Calculated properties

Co6PtNi (P-6m2, hexagonal) | BLYP (remark: doubtful: it includes the strain energy of another functional's geometry) | formation energy per atom: 0.03 eV/atom
ordered W0.5Mo0.5O3 (P4mm, tetragonal) | PET-MAD-S 1.6 (machine-learned potential) (remark: without LO-TO splitting) | highest-frequency Γ mode without LO–TO splitting: 992 cm⁻¹
PbTi2SnO6 (P4/mmm, tetragonal), at 3 GPa | PBE | computed smallest valence-to-conduction band gap at the same k-point: 1.282 eV
Mg3Zn4O7 (R3m, rhombohedral), R3m configuration, 14% heteroatomic pairs | PBE | mean atomic volume: 12.3 Å³ per atom